Calculated properties

Q: What does DFT (PBE) give for Ta2GaAg5 (#115) (remark: doubtful: the cell and its end members may not have kept one structure)?
A: The mixing energy relative to TaGa3 and TaAg3 in the I4/mmm structure is 16.89 meV/atom.